First-principles data

According to RPBE ΔSCF on r2SCAN+rVV10 geometries, a surface Ti atom (bonded to H and 8 Si, and to C and Al of the adsorbate; 0.1 Å above the adsorbate-free surface's top heavy atom) beside intact adsorbed AlMe3 on TiSi2(001) (Strukturbericht C54, clean surface) (adsorbed at an areal density of 0.64/nm²) (remark: its lab check passed, but had no case like this; the thin slab distorts; the surface is metastable, as it has a lower form; a bond of the surface opens) has a XPS chemical shift of Ti 2p3/2 from the substrate component of 0.64 eV. According to RPBE ΔSCF on r2SCAN+rVV10 geometries, a surface Ti atom (bonded to H and 5 N; 0.1 Å above the adsorbate-free surface's top heavy atom) beside adsorbed atomic H on bare TiN (100) substrate (adsorbed at an areal density of 0.86/nm²) (remark: its lab check passed, but had no case like this) has a XPS chemical shift of Ti 2p3/2 from the substrate component of 0.18 eV.